{"formula": "strontium zirconate", "sg": "Pnma", "case": "gap: HSE06, wavelength: 589, thickness: 500", "xc": "r2SCAN meta-GGA", "calculated Kane energy at the minimum direct band gap [eV]": 0.00}